formula & space group & case & theory & remark & result \\
\hline
MoO₂(001) surface & #60 & - & r2SCAN+U & - & surface energy per unit area 1.40 J/m² \\
Ag3AsO4 & I-42m & (213) surface & r²SCAN & - & surface energy per unit area 0.38 J/m² \\
Li₃Ga₅N₆ & #160 & - & HSE06 & - & magnetic moment 0.00 μ_B/atom \\
Cu2HgGeTeSe3 & Cm & - & HSE06 & - & calculated direct gap Eg^dir 0.46 eV; calculated Eg^SOC 0.34 eV \\
BaGe & #19 & - & r²SCAN & - & volumetric mass density 5.35 g/cc; cohesive energy of the solid 3.63 eV/atom \\
Nb₅O₄(310) surface & #87 & - & GGA-PBEsol & - & surface energy per unit area 0.71 J/m² \\
Ga₃₂As₇P₂₄Cl & #215 & - & r²SCAN & - & formation enthalpy -0.47 eV/atom \\
orthorhombic NiGe(011) surface & #62 & slab: large & r²SCAN & - & ΔE_H* (r2SCAN) -0.19 eV; r2SCAN-calculated adsorption energy E_ads for CO -1.04 eV; ΔE(H*) − ΔE(CO*) computed with r2SCAN 0.85 eV \\
Nb₃V(310) surface & #225 & - & r2SCAN+rVV10 & - & surface energy per unit area 2.71 J/m² \\
Li₃Cu₂AlSi₂S₈ & #28 & - & HSE06 & - & formation enthalpy -0.99 eV/atom \\
Ti₉Ni₂Ru₁₈B₈ & #127 & - & r²SCAN & the magnetic order is undecided & maximum local moment m_max 0.93 μB; saturation magnetization 0.09 T; magnitude of the spin polarization at the Fermi level 4 %; energy of the lowest non-ferromagnetic order relative to the ferromagnetic state 2 meV per magnetic atom \\
Rb₈MnW₃O₁₆ & #6 & - & r2SCAN+U & - & volumetric mass density 4.56 g/cc; ΔE vs. competing phases 12 meV per atom \\